Calculated properties

LAK gives ordered Cs0.5Rb0.5InCl3 in F-43m (remark: doubtful: it includes the strain energy of another functional's geometry) a formation energy of -1.8 eV atom⁻¹.

PET-OMAD-S (machine-learned potential) predicts that Sc3Ge2Cl in P-3m1 has a formation energy of -1.0 eV atom⁻¹.

vdW-DF-cx predicts that MoReTe4 in P-6m2 (remark: doubtful: it includes the strain energy of another functional's geometry) has a formation energy of 0.0 eV atom⁻¹.

PBE predicts that Cr2Al5Sn in C2/m has a formation energy of 0.0 eV atom⁻¹.

WC gives LaSrBi in Imm2 (remark: doubtful: it includes the strain energy of another functional's geometry) a formation energy of -0.7 eV atom⁻¹.

PBEsol gives Ni3Ag2CuSn2 in Pm a formation energy of -0.1 eV atom⁻¹.

LDA gives ScGe2SbSe5 in P3m1 a formation energy of -0.6 eV atom⁻¹.

PBE predicts that Ti2S3Te in R-3m has a formation energy of -1.3 eV atom⁻¹.

PBEsol predicts that Al2BiSe4 in P4/nnc has a formation energy of -0.7 eV atom⁻¹.

PET-OMat-S (machine-learned potential) predicts that Tl3ClBr2 in P-6m2 has a formation energy of -1.0 eV atom⁻¹.

MS2 predicts that IrCu3Al8 in C222 (remark: doubtful: it includes the strain energy of another functional's geometry) has a formation energy of -0.3 eV atom⁻¹.

LDA gives Sn3S2Te in P-3m1 a formation energy of -0.4 eV atom⁻¹.

PBEsol predicts that TlCu7O4 in P2/m has a formation energy of -0.4 eV atom⁻¹.

PBE predicts that CaRu2Ge2 in I4/mmm has a formation energy of -0.5 eV atom⁻¹.

PBE+D3(BJ) gives NbPtS4 in P2/m a formation energy of -0.7 eV atom⁻¹.

SevenNet-0+D3(BJ) (machine-learned potential) gives InGa3Te2Se2 in P3m1 a formation energy of -0.4 eV atom⁻¹.

r2SCAN gives TaSbO5 in P2/m a formation energy of -2.3 eV atom⁻¹.

SevenNet-0 (machine-learned potential) predicts that NiPtGeSi in Pmn2_1 has a formation energy of -0.5 eV atom⁻¹.

PBE+D3(BJ) predicts that ordered In1.5Ga0.5Se3 in R3 has a formation energy of -0.5 eV atom⁻¹.

MACE-MPA-0 (machine-learned potential) gives SbGaAs2 in Cm a formation energy of -0.1 eV atom⁻¹.

AM05 predicts that Ag3Cu3Sn2 in Pmm2 has a formation energy of 0.1 eV atom⁻¹.

LDA predicts that cubic PbHfO3 (optimized from Pm-3m input geometry) has a formation energy of -2.9 eV atom⁻¹.

PBEsol gives HfN in P63mc a formation energy of -1.4 eV atom⁻¹. As measured, HfN (cubic, Fm-3m) has a formation enthalpy of -88.24 kcal/mol.

PBE+D3(BJ) gives BaLi2 in P6/mmm a formation energy of 0.1 eV atom⁻¹.

r2SCAN predicts that WB4 in Immm has a formation energy of -0.1 eV atom⁻¹.

r2SCAN predicts that MoZrS4 in Cmmm has a formation energy of -1.0 eV atom⁻¹.

SevenNet-l3i5 (machine-learned potential) predicts that CeAgSn in P6_3mc has a formation energy of -0.5 eV atom⁻¹.

PET-MAD-S 1.6 (machine-learned potential) predicts that Al5P4Sb in Imm2 has a formation energy of -0.6 eV atom⁻¹.

rSCAN predicts that Ag3AsO4 in P-43n (remark: doubtful: it includes the strain energy of another functional's geometry) has a formation energy of -0.8 eV atom⁻¹. Experiment gives it a formation enthalpy of -634.29 kJ/mol (298.15 K).

PET-OMat-S (machine-learned potential) gives Co2CuAl3 in C2/m a formation energy of -0.2 eV atom⁻¹.

SevenNet-l3i5 (machine-learned potential) gives LaMn3Si2 in P6/mmm a formation energy of -0.5 eV atom⁻¹.

PBE gives TiNbCu4Al2 in Pmm2 (remark: doubtful: it includes the strain energy of another functional's geometry) a formation energy of -0.1 eV atom⁻¹.